MoSeTe [R3m], 2D form, 1 layer
functional: DFT-LDA
remark: doubtful
mean electron effective mass: 0.61 m_e